According to PET-MAD-S 1.6 (machine-learned potential), Ga₂Hf₃Rh₆Zn in Immm (remark: doubtful: the cell and its end members may not have kept one structure) has an E_mix (ref. HfRh₂Zn and HfRh₂Ga, both Fm3̄m) of -1.426 meV/atom.